MgTa6S3 (space group I4/mmm), face: (0 0 1); r2SCAN+rVV10; Wulff-shape surface energy Σγ_hkl A_hkl/ΣA_hkl 0.70 J/m²; percentage of total facet area from the dominant form in the equilibrium morphology 73 %; flatness of the equilibrium crystal shape 5.54; particle elongation (Gibbs–Wulff construction) 1; particle sphericity from the Wulff construction 0.59; ΔEf (5 nm particle) -0.518 eV/atom
zircon-type scandium vanadate, ion: H, by: interstitial, directions: 1; HSE06 (on a learned potential's structures, which DFT didn't relax again where its forces were small, with any size correction from that potential's own relaxations, and in HSE06's lattice); lowest barrier to long-range interstitial H migration with the HSE06 hybrid functional 0.34 eV
ordered Hf0.5Zr0.5O2 (space group P21); hybrid DFT (HSE06); calculated direct gap Eg^dir 5.41 eV
Nb2S (space group P4/nmm); r2SCAN+rVV10; shear modulus of elasticity 61 GPa; E-modulus 151 GPa
Nd2Os3B5 (space group C2); DFT (r2SCAN) (remark: 4f moments left out); net magnetic moment μ 0.00 μB per atom
gallium oxide (space group Ia-3); r2SCAN+U; E_form -2.14 eV/atom; vs observed: Ga2O3 (C2/m): formation enthalpy -1083.5 kJ/mol (298 K)
GaAlO3 (space group Pna21); DFT (r2SCAN); bulk modulus B 243 GPa
KAlP2 (space group C2221); hybrid DFT (HSE06); E_form -0.59 eV/atom
SrHfN2 (space group P4/nmm), start: r²SCAN, carriers: holes; G0W0 from r2SCAN, with spin-orbit coupling where it matters, averaged at 300 K, over all directions; average effective mass of holes in one-shot GW 0.66 m_0
NiCu2Sn3 (space group R-3c); DFT (r2SCAN); net magnetic moment μ 0.00 μB per atom
BaAg2SiSe4 (space group Ama2); HSE06 with spin-orbit coupling; calculated bandgap energy 2.29 eV; vs observed: BaAg2SiSe4 (tetragonal, I-42m): band gap 1.83 eV
Li2SiSe3 (space group Cmc21); r2SCAN+rVV10; shear modulus of elasticity 15 GPa; E-modulus 38 GPa
Ag4PbHgZn4(AsO4)6 (space group C2), (22-1) face; DFT (r2SCAN) (remark: may be polar); specific surface energy 0.55 J/m²
LiNiIn2 (space group Fm-3m), (210) face, ISPIN = 1; r2SCAN+rVV10; specific surface energy 1.08 J/m²
BaTi2AlO (space group P4/nmm); DFT (r2SCAN); bulk modulus B 66 GPa
Lu7Pt16Cu8Si (space group P4/mmm); DFT (r2SCAN); shear modulus of elasticity 66 GPa; E-modulus 177 GPa
TaNi2Ru (space group P4/mmm), (221) face, ISPIN = 1; DFT (PBEsol); specific surface energy 2.98 J/m²
CrIn2SnAs4 (space group I-42m); HSE06+D3; calculated bandgap energy 0.11 eV
CaBi7V8O32 (space group P1); DFT (r2SCAN); E_compound − E_competing phases 27 meV per atom
Tm4Y3P3S6 (space group P31m); r2SCAN+rVV10; E_form -2.20 eV/atom
ScZrGe2 (space group Amm2); r2SCAN+rVV10; net magnetic moment μ 0.00 μB per atom
V2W2O11 (space group Pbam); DFT (r2SCAN); mass density 4.93 g/cm3; E_compound − E_competing phases 105 meV per atom; atomisation energy per atom 6.05 eV/atom
Li18CaMg2Hf6Zr6N24 (space group P-3m1); hybrid DFT (HSE06); calculated bandgap energy 2.14 eV
Rb2ZnBeFeTe4 (space group C2/c); r2SCAN+rVV10; Wulff-shape surface energy Σγ_hkl A_hkl/ΣA_hkl 0.36 J/m²; percentage of total facet area from the dominant form in the equilibrium morphology 34 %; flatness of the equilibrium crystal shape 1.05; particle elongation (Gibbs–Wulff construction) 1.05; particle sphericity from the Wulff construction 0.92; ΔEf (5 nm particle) -0.602 eV/atom
PbMg8Si7F48 (space group R-3); DFT (r2SCAN); net magnetic moment μ 0.00 μB per atom
Co2BeAl (space group Fm-3m); DFT (r2SCAN); average volume per atom 10.0 Å³ per atom
Cs3Mo2O8 (space group P1); r2SCAN+U; net magnetic moment μ 0.00 μB per atom
Mg18GeSe6S13 (space group R-3); a fit to the RPA's screening (on r2SCAN's bands); screening parameter 1.25 Å⁻¹
NaCu3Ti4O12 (space group P-1); DFT (r2SCAN); shear modulus of elasticity 54 GPa; E-modulus 139 GPa
ArXe35 (space group P-6m2), (0001) face; r2SCAN+rVV10; specific surface energy 0.08 J/m²
Li2TiN2 (space group Pmma); hybrid DFT (HSE06); calculated direct gap Eg^dir 2.80 eV
KCuTe (space group P63/mmc); r2SCAN+rVV10; E_form -0.69 eV/atom